With r2SCAN+rVV10, we obtain for KNa2PS4 in I-42m an electron effective mass of 0.70 m_e.